{"compound": "Pd-Sn compound Pd7Sn", "space_group": "Fm-3m, cubic", "system": "Al substituting for Sn, on 1 of 4 sublattice sites", "method": "revTPSS", "remark": "doubtful: it includes the strain energy of another functional's geometry", "substitutional energy [eV]": -0.13}